rhombohedral calcium nickel molybdenum oxide (Ca₂NiMoO₆) [R3] was studied in r²SCAN+U, where its magnetization M equals 0.00 μB per atom.

Within r²SCAN, a (0001) slab of trigonal GeSe₂S [P3₂21] is found to have a specific surface energy of 0.20 J m-2.

Within r²SCAN, a (001) slab of orthorhombic zirconium manganese germanide (ZrMnGe) [Pnma] is found to have a specific surface energy of 2.02 J m-2.

rhombohedral Ca₃(BO₃)₂ [R3̄c] was studied in diffusion Monte Carlo on cohesion (with LDA's fixed nodes), where its atomisation energy per atom calculated with diffusion QMC equals 6.27 eV/atom.

cubic KSbF₆ [Fm3̄m] was studied in HSE06, where its calculated direct band gap equals 8.01 eV.

monoclinic gallium tin oxide (Ga₂Sn₂O₅) [P2/c] was studied in r²SCAN+rVV10, where its magnetization M equals 0.00 μB per atom.

monoclinic RbInGeCl₆ [P2₁/c] was studied in the learned potential PET-MAD, at its own relaxed structure and not DFT's, where its V0 (MLIP-relaxed structure) equals 31.25 A^3/atom, its ML-potential energy of formation for structures optimised with the same potential equals -1.425 eV/atom and its machine-learned force field energy above the hull of competing phases at MLFF-optimised geometries equals 38 meV atom⁻¹.

Ru2AgP3 [P21/m] was studied in r²SCAN+rVV10, where its mean atomic volume equals 14.7 A^3/atom.

monoclinic molybdenum carbide (Mo₇C₂) [P2₁] was studied in r²SCAN, where its mean atomic volume equals 13.6 A^3/atom.

monoclinic scandium manganese silicide (ScMn₂Si) [C2] was studied in r²SCAN, where its crystal density equals 4.94 g/cm^3, its energy above the convex hull of competing phases equals 115 meV atom⁻¹, its E_coh equals 4.18 eV/atom and its D(EF) equals 0.67 per eV per atom.

Within r²SCAN+rVV10, orthorhombic tungsten molybdenum oxide (WMo₂O₇) [P2₁2₁2₁] (remark: the magnetic order is undecided) is found to have a maximum local magnetic moment of 0.13 μB, a μ_0M_s of 0.00 T, a magnitude of the spin polarisation P at the Fermi energy of 0.00 % and an energy by which FM order is favored over the best competing order of 0.0 meV per magnetic atom.

Within r²SCAN, tetragonal tungsten rhenium boride (WReB₂) [I4₁md] is found to have a magnetization M of 0.00 μB per atom.